First-principles data

When a defect pair of substitutional tungsten on the hafnium site and substitutional strontium on the hafnium site in monoclinic hafnium oxide (charge -1, spin 1/2, about C1 symmetry, nucleus: Hf with 7 O at 2.03 to 2.24 Å, 3.55 Å from the atom with the most spin) is calculated with DD-PBE0 on HSE06 geometries (remark: hardly checked against measurements for such a metal; the isotropic part lacks core polarization), the ¹⁷⁷Hf Fermi contact hyperfine interaction is 6.14 MHz and the dipolar ¹⁷⁷Hf hyperfine coupling constant T (A∥ = a_iso + 2T) is 0.40 MHz.